DFT results

Formula  Space group  Case  Theory  Result
Zr2TiO6  Immm  pressure: 1.5 GPa  rigid-ion Morse (force field)  lowest optical phonon at the zone centre (negative if imaginary) -28.86 cm⁻¹
4H-ZnS  -  +0.8% (0001) biaxial strain  DFT-PBEsol  lowest optical phonon at the zone centre (negative if imaginary) 55.11 cm⁻¹
In4TeSe2S  Fmm2  -  PET-OMat-S (machine-learned potential)  lowest optical phonon at the zone centre (negative if imaginary) -35.76 cm⁻¹
In2AlScN4  P2/m  +2% (001) biaxial strain  DFT-PBE  lowest optical phonon at the zone centre (negative if imaginary) 67.63 cm⁻¹
ScTaO4  Cmc21  -  MACE-MPA-0 (machine-learned potential)  lowest optical phonon at the zone centre (negative if imaginary) 61.24 cm⁻¹
matlockite-type PbFBr  -  -  DFT-PBEsol  lowest optical phonon at the zone centre (negative if imaginary) 41.66 cm⁻¹; mean electronic relative permittivity 5.538; long-wavelength refractive index (mean over directions) 2.353
hexagonal WC  P-6m2  -0.5% (0001) biaxial strain  DFT-PBE  lowest optical phonon at the zone centre (negative if imaginary) 570.6 cm⁻¹
low quartz (SiO2)  -  +1% strain applied along the [1-100] axis  DFT-PBE  lowest optical phonon at the zone centre (negative if imaginary) 108.6 cm⁻¹
Ag3In3PbSb  Pm  -  PET-MAD-S 1.6 (machine-learned potential)  lowest optical phonon at the zone centre (negative if imaginary) 28.12 cm⁻¹
BiNbLi2O6  R-3  +2.25% (0001) biaxial strain  DFT-PBE  lowest optical phonon at the zone centre (negative if imaginary) 69.32 cm⁻¹; mean electronic relative permittivity 7.189; long-wavelength refractive index (mean over directions) 2.681
Mg2SiO4  Fd-3m  +5.4% shear strain between [001] and [110]  MACE-MPA-0 (machine-learned potential)  lowest optical phonon at the zone centre (negative if imaginary) 186.4 cm⁻¹
Al3InN4  Pm-3m  -  DFT-PBEsol  lowest optical phonon at the zone centre (negative if imaginary) 185.1 cm⁻¹; mean electronic relative permittivity 6.115